Task: estimate the SevenNet-0 (machine-learned potential) result for BaPb$_{3}$Al$_{2}$Bi$_{2}$O$_{12}$ [I4mm, #107] (remark: without LO-TO splitting).
Answer: highest optical phonon frequency at Γ 701 cm^-1

Q: What does GLLB-SC give for MgCdS$_{2}$ [R3m, #160] (+3% isotropic strain within the (10$\bar{1}$0) plane)?
A: The calculated VBM–CBM gap is 3.32 eV.